crystal & functional & remark & reaction energy (each species adsorbed separately) [eV] \\
\hline
*CH₃CH₂C(O)CCHCHCH → *CH₃CH₂C(O)CCHCHC + *H over Co(0001) & r2SCAN+rVV10//rev-vdW-DF2 & not checked against measurements; its magnetic state may differ from rev-vdW-DF2's & -0.05 \\